compound; space group; system; functional; mean atomic volume [Å³/atom]
hafnium sesquioxide (Hf2O3); C2/m; -0.75% uniaxial strain along [010]; r2SCAN; 12.8